Q: What does RPBE give for substitutional Ag at the Σ5(310)[001] symmetric tilt grain boundary in fcc Cu (0.20 nm² of GB area per Ag atom, stretched perpendicular to the GB plane at 0 K, in-plane lattice parameters fixed, bicrystal of 40 sites, 3.6 Å minimum width, GBs 12 Å apart, strain measured from the undoped bicrystal length, tension taken as positive)?
A: The normal stress under 15.75% tensile strain is 12.6 GPa and the normal stress under 16.5% tensile strain is 12.2 GPa.